Calculated properties

Formula; Symmetry; Theory; Density of states within about 0.2 eV of the Fermi level [states/eV per atom]; Shear modulus (Hill average) [GPa]; Young's modulus (Hill average) [GPa]; Energy relative to the P4/mmm structure [meV/atom]; Poisson's ratio (Hill average)
Mg-Pd-Ag compound MgPd2Ag; Fm-3m; AM05; 0.196; 30.07; 83.67; 10.31; 0.391